DFT results

| formula | space group | functional | remark | single-crystal elastic constant C44 [GPa] | Poisson's ratio from the Hill-averaged bulk and shear moduli | polycrystalline longitudinal elastic wave velocity vl [km/s] | shear sound speed (polycrystalline) [km/s] | Debye temperature ΘD from the average sound velocity [K] |
|---|---|---|---|---|---|---|---|---|
| Pb2GeSe3 | P-3m1 | DFT-LDA | doubtful | 60.17 | 0.238 | 3.788 | 2.223 | 251.0 |